At the r2SCAN level, BaCa₃S₄ (Cmmm, orthorhombic) (remark: doubtful) shows an electron effective mass of 0.44 m_0. At the PBEsol level, Mg2Hg3ZnS6 (P3m1) (at 1 GPa) shows an electron effective mass of 0.09 m_0. According to r2SCAN+D3(BJ)-ATM, Y₃ScO₆ (R3, rhombohedral) (-0.8% uniaxial strain along [0001]) has an electron effective mass of 0.74 m_0. At the PBEsol level, TlICl₆ (R-3m, rhombohedral) shows an electron effective mass of 0.55 m_0. According to PBEsol, Rb₂KI₃Br₆ (C2/m, monoclinic) has an electron effective mass of 0.73 m_0. At the MS1 level, Li₄Sc₃InTe₈ (C2/m, monoclinic) (remark: doubtful: the gap is so narrow that the bands may be inverted) shows an electron effective mass of 0.17 m_0. At the LDA level, CSe2 (P42/mnm) shows an electron effective mass of 1.20 m_0. According to mBEEF, CsGeO6Cl (P312) (+0.8% uniaxial strain along [11-20]) has an electron effective mass of 0.75 m_0. At the HSE06 level, FrAgSnCl2F4 (C2) (-0.8% biaxial strain in the (001) plane) shows an electron effective mass of 0.57 m_0. According to HSE06+D3(BJ), C₆H₁₄N₄O₄Te₂ (P-1, triclinic) (remark: doubtful) has an electron effective mass of 3.17 m_0. According to HSE06, CsAuS₂ (Cmcm, orthorhombic) has an electron effective mass of 0.67 m_0. At the r2SCAN level, tetragonal β-Bi₂O₃ (+1% biaxial strain in the (001) plane) shows an electron effective mass of 0.36 m_0. According to PBEsol, Ag3InAl2Se6 (I212121) has an electron effective mass of 0.09 m_0. At the MGGAC level, Ti₃Si₅C₈ (P3m1, trigonal) shows an electron effective mass of 1.44 m_0. At the GLLB-SC level, Mg₄SSe₃ (Pmm2, orthorhombic) shows an electron effective mass of 0.26 m_0. According to HSE06, NaO (Cmce) has an electron effective mass of 0.91 m_0.